compound  space group  system  method  highest power factor over relaxation time (300 K) [×10¹⁰ W/(m K² s)]  highest power factor over relaxation time (600 K) [×10¹⁰ W/(m K² s)]  highest power factor over relaxation time (900 K) [×10¹⁰ W/(m K² s)]
MgZnTeSe  R3m  holes  r²SCAN with spin–orbit coupling  5.4  12  18